triclinic Ag1 Sb2 Ta1 Te6 (P-1) by r2SCAN+rVV10 => net magnetic moment μ 0.00 Bohr magnetons per atom
orthorhombic Ga3 In4 P3 Se6 (F222) by r2SCAN+rVV10 => net magnetic moment μ 0.00 Bohr magnetons per atom
orthorhombic Lu2 O4 Zn1 (Pmn21) by r2SCAN meta-GGA => net magnetic moment μ 0.00 Bohr magnetons per atom
trigonal Ga2 O3 Sn2 (P-3) by r2SCAN+rVV10 (remark: the magnetic order is undecided) => net magnetic moment μ 0.02 Bohr magnetons per atom
tetragonal Co1 F6 Zn2 (P42/mnm) by r2SCAN+U+rVV10 (remark: the magnetic order is undecided) => net magnetic moment μ 0.00 Bohr magnetons per atom
monoclinic Ba2 F7 Mn1 (C2/m) by r2SCAN+U => net magnetic moment μ 0.00 Bohr magnetons per atom
tetragonal Ba1 S4 Y2 (P-4m2) by r2SCAN+rVV10 => net magnetic moment μ 0.00 Bohr magnetons per atom
orthorhombic Ge5 Sn3 (Aem2) by r2SCAN meta-GGA => net magnetic moment μ 0.00 Bohr magnetons per atom
trigonal Br3 Cl6 Cs3 Er2 (P-3m1) by r2SCAN+rVV10 (remark: 4f moments left out) => net magnetic moment μ 0.00 Bohr magnetons per atom
monoclinic F9 In1 Mn3 (Cm) by r2SCAN+U => net magnetic moment μ 0.00 Bohr magnetons per atom
Ta4Si (C2/m) by r2SCAN meta-GGA => net magnetic moment μ 0.00 Bohr magnetons per atom
trigonal Mn1 Nb3 Se8 (P-3m1) by r2SCAN+rVV10 (remark: the magnetic order is undecided) => net magnetic moment μ 0.00 Bohr magnetons per atom
monoclinic Mg1 N3 Sm1 Sr2 (P21) by r2SCAN meta-GGA (remark: 4f moments left out) => net magnetic moment μ 0.00 Bohr magnetons per atom
triclinic Cr1 Fe1 La1 Mn1 N4 (P1) by r2SCAN meta-GGA (remark: the magnetic order is undecided) => net magnetic moment μ 0.09 Bohr magnetons per atom
monoclinic Cu12 Fe17 O40 Ru1 (C2/m) by r2SCAN meta-GGA (remark: the magnetic order is undecided) => net magnetic moment μ 0.29 Bohr magnetons per atom
triclinic Au2 Hf1 S3 (P-1) by r2SCAN+rVV10 => net magnetic moment μ 0.00 Bohr magnetons per atom
rhombohedral As5 Sn1 Ta4 (R-3m) by r2SCAN+rVV10 => net magnetic moment μ 0.00 Bohr magnetons per atom
CoIr2O4 (Fd-3m) by r2SCAN+U => net magnetic moment μ 0.00 Bohr magnetons per atom
orthorhombic Ba1 F4 V1 (Cmc21) by r2SCAN+U => net magnetic moment μ 0.00 Bohr magnetons per atom
monoclinic Cu1 In3 Te5 (Cm) by r2SCAN+rVV10 => net magnetic moment μ 0.00 Bohr magnetons per atom
orthorhombic Al3 O6 Sc1 (Pbca) by r2SCAN meta-GGA => net magnetic moment μ 0.00 Bohr magnetons per atom
orthorhombic Cu1 Ir2 O5 (Cmmm) by r2SCAN meta-GGA => net magnetic moment μ 0.00 Bohr magnetons per atom
monoclinic Mg1 Np1 O6 Ru1 (P21) by r2SCAN meta-GGA => net magnetic moment μ 0.00 Bohr magnetons per atom
tetragonal In1 Mg1 O2 (P42/mmc) by r2SCAN meta-GGA => net magnetic moment μ 0.00 Bohr magnetons per atom
trigonal Cr1 O7 Sc1 Ta1 (P-3m1) by r2SCAN+rVV10 => net magnetic moment μ 0.00 Bohr magnetons per atom
orthorhombic B2 Be1 C2 (Pmc21) by r2SCAN meta-GGA => net magnetic moment μ 0.00 Bohr magnetons per atom
Cs2MgGe4 (Imm2) by HSE06 hybrid DFT => net magnetic moment μ 0.00 Bohr magnetons per atom
LiCoAs (P4/nmm) by r2SCAN meta-GGA => net magnetic moment μ 0.00 Bohr magnetons per atom
CrSn2O6 (Pca21) by r2SCAN+U+rVV10 (remark: the magnetic order is undecided) => net magnetic moment μ 0.22 Bohr magnetons per atom
monoclinic O7 Ru2 Zr1 (C2/c) by r2SCAN+rVV10 => net magnetic moment μ 0.00 Bohr magnetons per atom
orthorhombic Ba1 H4 Ni1 (Cmcm) by r2SCAN meta-GGA => net magnetic moment μ 0.00 Bohr magnetons per atom
monoclinic Cu3 Li5 Mn4 O12 (C2/m) by r2SCAN+U => net magnetic moment μ 0.00 Bohr magnetons per atom